Simulation summary

elpasolite Cs2NaErF6, hole carriers by r²SCAN + SOC (remark: The holes are so heavy that they may hop rather than move in bands, which the calculation assumes) -> Seebeck coefficient at 900 K (doping 1e+18 per cm³) 948 μV/K, Seebeck coefficient at 900 K (doping 1e+19 per cm³) 750 μV/K, Seebeck coefficient at 900 K (doping 1e+20 per cm³) 552 μV/K, Seebeck coefficient at 900 K (doping 1e+21 per cm³) 353 μV/K
Bi2GeO5 (Cmc21, orthorhombic) by DFT-r2SCAN -> spontaneous polarisation 31.8 μC/cm², switching barrier upper bound 25.5 meV/atom, polar well depth upper bound 25.5 meV/atom, ideal switching field upper bound 13.4 MV/cm, non-polar reference's energy above the crystal 25.5 meV/atom
LaCo2As2 (I4/mmm) by DFT-r2SCAN -> rms displacement along one axis at 298 K (La) 0.077 Å, rms displacement along one axis at 298 K (Co) 0.084 Å, rms displacement along one axis at 298 K (As) 0.078 Å
YPSe4 (P-1, triclinic), electron transport by r²SCAN + SOC -> Seebeck coefficient at 600 K (doping 1e+18 per cm³) -622 μV/K, Seebeck coefficient at 600 K (doping 1e+19 per cm³) -424 μV/K, Seebeck coefficient at 600 K (doping 1e+20 per cm³) -231 μV/K, Seebeck coefficient at 600 K (doping 1e+21 per cm³) -77 μV/K
beta-Ga2O3 (C2/m, monoclinic) by DFT-r2SCAN -> mean linear thermal expansion (1000 K) 7.3 ppm/K, mean linear thermal expansion (1300 K) 7.5 ppm/K
Mg4In2N (I41/amd, tetragonal) by DFT-r2SCAN -> plasma energy (a) 4.5 eV, plasma energy (c) 1.5 eV
melilite-type Ba2CuGe2O7 by DFT-r2SCAN -> rms displacement at 298 K (Ba, c) 0.103 Å, rms displacement at 298 K (Ba, perpendicular to c) 0.102 Å, rms displacement at 298 K (Cu, c) 0.131 Å, rms displacement at 298 K (Cu, perpendicular to c) 0.086 Å, rms displacement at 298 K (Ge, c) 0.080 Å, rms displacement at 298 K (Ge, perpendicular to c) 0.083 Å
Mg(AsF6)2 (P-1, triclinic), hole carriers by r²SCAN + SOC (remark: The holes are so heavy that they may hop rather than move in bands, which the calculation assumes) -> Seebeck coefficient at 600 K (doping 1e+18 per cm³) 920 μV/K, Seebeck coefficient at 600 K (doping 1e+19 per cm³) 721 μV/K, Seebeck coefficient at 600 K (doping 1e+20 per cm³) 523 μV/K, Seebeck coefficient at 600 K (doping 1e+21 per cm³) 325 μV/K
LaAgOS (P4/nmm, tetragonal) by DFT-r2SCAN -> highest phonon frequency 539 cm-1, highest longitudinal phonon frequency at gamma 539 cm-1, mean phonon frequency 193 cm-1, Debye temperature of the mean phonon frequency 371 K, widest phonon gap 13 cm-1, zero point energy 36.0 meV/atom
AgCd2AlSe4 (I-42m, tetragonal), hole carriers by r²SCAN + SOC -> Seebeck coefficient at 300 K (doping 1e+18 per cm³) 579 μV/K, Seebeck coefficient at 300 K (doping 1e+19 per cm³) 385 μV/K, Seebeck coefficient at 300 K (doping 1e+20 per cm³) 217 μV/K, Seebeck coefficient at 300 K (doping 1e+21 per cm³) 109 μV/K
CuFe2InSe4 (I-42m, tetragonal) by DFT-r2SCAN -> rms displacement at 298 K (Cu, c) 0.131 Å, rms displacement at 298 K (Cu, perpendicular to c) 0.134 Å, rms displacement at 298 K (Fe, c) 0.110 Å, rms displacement at 298 K (Fe, perpendicular to c) 0.122 Å, rms displacement at 298 K (In, c) 0.116 Å, rms displacement at 298 K (In, perpendicular to c) 0.115 Å
Bi3SbS6 (Cmc21, orthorhombic) by DFT-r2SCAN -> powder d 41.4 pm/V, largest d with pump and harmonic polarised alike 63.9 pm/V, Miller ratio 0.032 pm/V